Computed values

- orthorhombic K2CuNbS4 (potassium copper niobium sulfide) (Fddd), (1 0 0) face, 4.1 Å thick: PET-MAD-S 1.6 (machine-learned potential) E_surf 1.07 J/m2
- cubic Mg-Gd compound Mg3Gd (Fm-3m), Ca_{Gd}, site fraction 1/8: DFT-PBEsol (remark: not the ground state) substitution energy E_sub 0.02 eV
- tetragonal Sr-Hf-Pd compound SrHfPd2 (P4/mmm), (1 1 0) face, 7.2 Å thick: DFT-PBEsol density of states N(E) averaged over approximately EF ± 0.2 eV 0.575 states/eV per atom
- Pd3TlH (Pm-3m), neutral Pd vacancy, 40-atom cell, from the pure elements: DFT-r2SCAN formation enthalpy 0.75 eV
- tetragonal Ti-Nb-Au compound TiNbAu (P4/nmm): DFT-HSE06 theoretical Eg 0.00 eV
- 2H-indium(III) arsenide, Ti_{In}, site fraction 1/18: DFT-r2SCAN lattice constant a 4.305 Å, unit cell dimension c 7.073 Å, mean distance between the dopant and its 4 nearest neighbours 2.523 Å, volumetric strain based on volume per atom -0.329 %
- tetragonal Cu4TiTe4 (copper titanium telluride) (I-42m), neutral Cu_{Ti}, 36-atom cell, μi = μi(pure element): DFT-r2SCAN formation enthalpy 3.00 eV
- tetragonal Nb-W-Mo compound NbW5Mo4 (P4/mmm), (1 1 0) face, 6.7 Å thick: DFT-r2SCAN E_surf 3.32 J/m2
- monoclinic Ba2Hf2ZrO8 (barium hafnium zirconium oxide) (C2/m): DFT-r2SCAN isotropic shear modulus μ (Hill approximation) 42.26 GPa, Hill-averaged Young's modulus 112.7 GPa, energy relative to the composition-weighted average of Ba2Hf3O8 and Ba2Zr3O8 in their C2/m forms 4.560 meV/atom, νH 0.333, polycrystalline longitudinal sound velocity 5.054 km/s, transverse sound velocity vt of the polycrystalline aggregate 2.527 km/s
- tetragonal Hf-Mn-Au compound HfMnAu4 (P4/mmm): DFT-PBEsol average volume per atom 17.1 Å^3/atom
- Na2PdCl6, neutral Na-on-Pd antisite in a sheet, 36-atom cell, from the pure elements: DFT-r2SCAN formation enthalpy 2.77 eV
- Ti3NbMoAl3 (P4mm), Ge substituting for Al (next to 4 Al, 4 Nb and 4 Ti), 1 in 12: DFT-HSE06 density of states N(E) averaged over approximately EF ± 0.4 eV 0.546 states/eV per atom
- trigonal Cd5HgS2Te4 (P3m1), Bi_{Te} (site 4 of 4), site fraction 1/12: DFT-r2SCAN substitution energy E_sub 1.84 eV
- Co2Pd3Pt5Cu6 (P1): PET-OMat-S (machine-learned potential) ΔHf -0.05 eV atom⁻¹
- monoclinic LaAg2O4 (lanthanum silver oxide) (C2/c): DFT-PBEsol lattice constant a 8.550 Å, b 10.33 Å, unit cell dimension c 6.046 Å
- monoclinic RbKSe5 (rubidium potassium selenide) (Cm), (0 1 0) face, 8.4 Å thick: DFT-HSE06 E_surf 0.17 J/m2
- cubic Mg-Hf-Cu compound MgHfCu4 (F-43m), Co_{Cu}, site fraction 1/16: DFT (LDA) density of states N(E) averaged over approximately EF ± 0.4 eV 0.503 states/eV per atom
- rhombohedral HTe2V (R3m), neutral v_{V}, 28-atom cell, μi = μi(pure element): TM (remark: doubtful: it includes the strain energy of another functional's geometry) formation enthalpy 4.04 eV
- orthorhombic Hf-Ag-Au compound Hf2Ag7Au (Amm2): DFT-r2SCAN ΔHf 0.02 eV atom⁻¹
- rhombohedral Ba8Pd3P (barium palladium phosphide) (R-3m), S_{P}, site fraction 1/4: DFT-r2SCAN lattice constant a 9.299 Å, unit cell dimension c 22.92 Å, mean distance between the dopant and its 6 nearest neighbours 3.175 Å, volumetric strain based on volume per atom -0.506 %
- CsLaTe2 (P63/mmc), neutral Te vacancy, 32-atom cell, from the pure elements: DFT-HSE06 (remark: doubtful: it includes the strain energy of another functional's geometry) formation enthalpy 4.44 eV
- triclinic Cu4In3AlSe8 (copper indium aluminum selenide) (P1), Zn_{In} (site 1 of 3), site fraction 1/6: DFT-r2SCAN substitution energy E_sub 0.09 eV
- cubic MgRuRhSi (magnesium ruthenium rhodium silicide) (F-43m), (1 1 0) face, 6.3 Å thick: r2SCAN+SOC theoretical Eg 0.00 eV
- monoclinic AlBInP3 (Cm): DFT-HSE06 theoretical Eg 1.30 eV